Crystal & Space group & Theory & Energy relative to the P3m1 order with 6% unlike pairs [meV/atom] \\
\hline
ordered MoSe₁.₅Te₀.₅ & P3̄m1 & PBE+D3(BJ) & 1.081 \\